DFT results

Formula; Case; Functional; Remark; I_IR per cell (E ⊥ surface) [km/mol]
amorphous SiO2 with 4.1 OH per nm²; "band of the symmetric Hf-O stretch of OH bonded to Hf (mixed with the motion of the slab's own bonds; one mode per cell) at the reacting site before the step O-H* + O-Hf(OH)3* → (O)2Hf(OH)2* + H2O (earlier: HfCl4 binds at O-H and loses Cl as HCl, then H2O replaces the grafted group's Cl with OH, releasing HCl (three times)), 1.5 nm² cell"; rev-vdW-DF2; "not checked against measurements; one small patch, and a learned potential made the glass; less sure, as it couples to atoms that were held"; 21